Simulation summary

BiCdBaCl (space group P4/nmm, tetragonal)
functional: HSE
remark: doubtful: it includes the strain energy of another functional's geometry
formation energy: -1.4 eV per atom

TlNaGeF6 (space group F-43m, cubic)
functional: GGA-PBEsol
lattice constant a: 8.277 Å
density: 4.848 g/cm³
mean distance to the nearest neighbour: 2.000 Å

V2NbS2Se4 (space group P3m1, trigonal), antiferromagnetic order between adjacent (11-20) planes
functional: rev-vdW-DF2
remark: doubtful: the cells may differ in a second way, such as a distortion that only some of them made, so their differences needn't come from the stated change
volume: 20 Å³ per atom

MnS6F2 (space group C2/m)
functional: MS2
magnetic moment: 0.6 μB per atom

L21 GaCo2Zr, -1% biaxial strain parallel to (001)
functional: rMS-RPBEl
magnetic moment: 0.3 μB per atom

In2Cu2AgNi (space group P3m1, trigonal)
functional: HSEsol
calculated band gap: 0.0 eV

SnGa4Se8 (space group R3m, rhombohedral)
functional: WC
calculated band gap: 0.0 eV

Co4Cu3 (space group I4/mmm)
functional: r²SCAN+SOC
density of states within about 0.2 eV of the Fermi level: 0.669 states/eV per atom
largest spin moment on one atom: 1.861 μB
largest orbital moment on one atom, in size: 0.074 μB

Ga3In2Sb5 (space group Cm, monoclinic)
functional: HSE
mean distance to the nearest neighbour: 2.694 Å
lattice constant a: 14.75 Å
lattice constant b: 4.452 Å
lattice constant c: 10.93 Å
β of the conventional cell: 119.4 °
mean distance from the Sb site to its 4 nearest neighbours: 2.730 Å

IrMoSi (space group Pnma, orthorhombic), in the MoCoSi lattice
functional: HSEsol+SOC
calculated band gap: 0.0 eV

Pd3Ti3Ge2Si (space group Imm2, orthorhombic)
functional: GGA-PBEsol
formation energy: -0.7 eV per atom

Mn2Pt5Co (space group P3m1), +3% biaxial strain in the (0001) plane
functional: MS0
magnetic moment: 1.3 μB per atom

Ni2CoFe4 (space group Fmm2, orthorhombic)
functional: GGA-PBEsol
lowest optical phonon at the zone centre (negative if imaginary): -53.45 cm⁻¹

Au2SnSb (space group Fd-3m)
functional: r²SCAN
volume: 23 Å³ per atom

Co6Mo7 (space group R-3m, rhombohedral)
functional: GAM
density of states within about 0.4 eV of the Fermi level: 1.168 states/eV per atom

MoNbSi2C4 (space group P3m1, trigonal), P3m1 ordering, 20% unlike pairs
functional: GGA-PBEsol
density of states within about 0.4 eV of the Fermi level: 0.422 states/eV per atom
energy relative to the P3m1 order with 40% unlike pairs: -91.69 meV/atom

Li2RbBrCl2 (space group Immm, orthorhombic), -0.8% uniaxial deformation along [010]
functional: LDA
electron effective mass: 0.39 electron masses

SrFeCr2O8 (space group P-3m1)
functional: GGA-PBEsol
remark: without LO-TO splitting
highest zone-center phonon: 948 cm⁻¹

ZnAg2SiSe2Te2 (space group C2, monoclinic)
functional: GGA-PBEsol
density: 5.741 g/cm³
mean distance to the nearest neighbour: 2.466 Å
lattice constant a: 13.66 Å
lattice constant b: 5.810 Å
lattice constant c: 5.780 Å
β of the conventional cell: 114.4 °

MnGeSb2O8 (space group Cmmm, orthorhombic)
functional: SevenNet-l3i5 (machine-learned potential)
remark: not the ground state
bulk modulus: 164 GPa

Nb2Mo5 (space group C2/m), +1.5% biaxial strain in the (001) plane
functional: PET-OMAD-S (machine-learned potential)
energy relative to the unstrained cell: 7.751 meV/atom
mean in-plane stress, positive in tension: 5.189 GPa

AlPd2Ba2 (space group Fdd2, orthorhombic)
functional: LDA
density of states within about 0.2 eV of the Fermi level: 0.681 states/eV per atom

HfCoGe (space group Pnma), +1.5% uniaxial strain along [010]
functional: GGA-PBEsol
calculated band gap: 0.0 eV

Pd2AuAgSn4 (space group P-3m1), on the lattice of Pd2AuCuSn4
functional: LDA
density of states within about 0.2 eV of the Fermi level: 0.385 states/eV per atom

MoZrHfSe6 (space group R3, rhombohedral)
functional: PBEsol+DMFT
largest lasting moment of a d shell in the paramagnet: 1.519 μB
largest instantaneous moment of a d shell: 2.257 μB

AsTaO4 (space group P-4m2)
functional: mBJ
remark: doubtful
hole mass (harmonic mean over directions): 1.422 m_e

Hg2Mg5S7 (space group I-4m2)
functional: HSE
elastic Debye temperature: 268.6 K

spinel CdY2S4 (space group Fd-3m, cubic)
functional: SevenNet-0 (machine-learned potential)
volume: 26 Å³ per atom

CuSr2LiO4 (space group P4/mmm, tetragonal)
functional: GGA-PBEsol
elastic constant C33: 185.7 GPa
elastic constant C44: 50.02 GPa
Poisson's ratio (Hill average): 0.265
longitudinal speed of sound in a polycrystal: 5.978 km/s
transverse speed of sound in a polycrystal: 3.382 km/s
elastic Debye temperature: 478.0 K

RhScBaO6 (space group P-31c, trigonal)
functional: r²SCAN
density of states within about 0.4 eV of the Fermi level: 0.608 states/eV per atom
largest spin moment on one atom: 1.036 μB

YBa2Ag3O6 (space group P4/mmm), at 8 GPa
functional: MS2
density of states within about 0.4 eV of the Fermi level: 0.101 states/eV per atom

KCdCrBr6 (space group P312), +0.5% biaxial strain in the (0001) plane
functional: LDA
largest spin moment on one atom: 2.742 μB